formula & symmetry & system & functional & remark & result \\
\hline
AuCuAl$_{2}$ & P2$_{1}$/m & (100) face, 6.2 Å film & RPBE & doubtful: it includes the strain energy of another functional's geometry & γ$_{surf}$ 1.15 J m⁻² \\
Pd$_{2}$Si & I4/mmm & under +1.5% of biaxial strain in the (001) plane & GGA-PBEsol & - & lattice parameter along the a axis 4.062 angstrom; cell length c 5.535 angstrom \\
wurtzite CdSe & P63mc & (10-10) surface, 11.2 Å film & GGA-PBEsol & - & γ$_{surf}$ 0.30 J m⁻² \\
Pb$_{5}$S$_{4}$Te & C2/m & (100) face, 12.4 Å film & PBE0@PBE & - & ionization potential (IP) 5.32 eV \\
Ta$_{3}$Nb$_{3}$P$_{2}$N$_{4}$ & P1 & - & PET-OMat-S (machine-learned potential) & - & VRH shear modulus G 125.5 GPa; Young's modulus (Voigt–Reuss–Hill average) 321.6 GPa; highest zone-center phonon frequency of the computed cell 511.6 cm⁻¹; alloy formation enthalpy from the C2 parent compounds TaNbP$_{2}$ and TaNbN$_{2}$ 294.9 meV atom⁻¹; ν$_{H}$ 0.282; speed of sound (longitudinal, polycrystalline) 6.386 km s⁻¹ \\
vacancy-ordered double perovskite Rb$_{2}$TiCl$_{6}$ & Fm-3m & (111) face, 5.7 Å film & LDA & doubtful: it includes the strain energy of another functional's geometry & γ$_{surf}$ 0.15 J m⁻² \\
alpha-NaVO3 & C2/c & (001) surface, 8.3 Å film & PBEsol+U & doubtful: it includes the strain energy of another functional's geometry & γ$_{surf}$ 0.48 J m⁻² \\
Sn4SSe2Te & Pmmm & - & LDA & - & bulk modulus B 58 GPa \\